According to r2SCAN+rVV10, AgPd₂RhMg₄ [R3̄m, No. 166] (+3% equibiaxial strain in (0001)) has a density of states within about 0.2 eV of the Fermi level of 0.414 states/eV per atom. At the r2SCAN+SOC level, Ga₂Au₂Sr [P4/nmm, No. 129] (4 GPa) shows a density of states within about 0.2 eV of the Fermi level of 0.396 states/eV per atom. According to DFT (LDA), IrRu₇ [P6̄m2, No. 187] has a density of states within about 0.2 eV of the Fermi level of 0.777 states/eV per atom. At the DFT-r2SCAN level, MnCu4S5 [I-4] (+2% biaxial strain in the (001) plane) shows a density of states within about 0.2 eV of the Fermi level of 0.525 states/eV per atom, a spin polarisation near the Fermi level of 32.40 % and a largest spin moment on one atom of 2.591 μB. According to optB86b-vdW, Ru₆Mo [C2/m, No. 12] (-2.4% equibiaxial strain in (001)) has a density of states within about 0.2 eV of the Fermi level of 1.033 states/eV per atom. At the DFT-r2SCAN level, ZnSc₂Sb₄ [P4̄m2, No. 115] shows a density of states within about 0.2 eV of the Fermi level of 0.309 states/eV per atom. According to DFT-PBEsol, Zr₆SiAs₂ [P6̄2m, No. 189] (at the lattice parameters of Zr₆SiSb₂) has a density of states within about 0.2 eV of the Fermi level of 0.441 states/eV per atom, a shear modulus (Hill average) of 58.34 GPa, a Young's modulus (Hill average) of 144.6 GPa, an elastic constant C11 of 169.2 GPa, an elastic constant C12 of 62.16 GPa and an elastic constant C13 of 51.65 GPa. According to r2SCAN+rVV10, rubidium tetrafluoroaurate(III) [P4/mmm, No. 123] has a density of states within about 0.2 eV of the Fermi level of 0.155 states/eV per atom. At the DFT-PBEsol level, Mn4Co3Ni [Amm2] shows a density of states within about 0.2 eV of the Fermi level of 1.087 states/eV per atom, a shear modulus (Hill average) of 106.8 GPa, a Young's modulus (Hill average) of 286.3 GPa, a Poisson's ratio (Hill average) of 0.340, a longitudinal speed of sound in a polycrystal of 6.878 km/s and a transverse speed of sound in a polycrystal of 3.384 km/s. According to DFT-HSE06, NiCoRu₄Ta₂ [P4/mmm, No. 123] has a density of states within about 0.2 eV of the Fermi level of 0.602 states/eV per atom. According to DFT-HSE06, NbHfSr₂S₆ [P4/mmm, No. 123] (remark: doubtful: the k-mesh, or the interpolation on it, may be too coarse) has a density of states within about 0.2 eV of the Fermi level of 0.129 states/eV per atom. At the HSE12s level, Cu₂Rh₅ [Immm, No. 71] (uniaxial strain ∥ [001]: -1.2%) shows a density of states within about 0.2 eV of the Fermi level of 0.731 states/eV per atom, an energy relative to the unstrained cell of 1.607 meV/atom and a uniaxial stress, positive in tension of -3.353 GPa.